DFT (r2SCAN) gives Au3Cr in #139 a size of the spin moment per chromium atom with spin-orbit interaction included of 3.82 μ_B.
DFT (r2SCAN) gives Cr2MnNi9 in #123 a resistivity–mean free path product along the worst axis of 11.7 ×10⁻¹⁶ Ω m² and a charge-current spin polarization Pj of 9 %.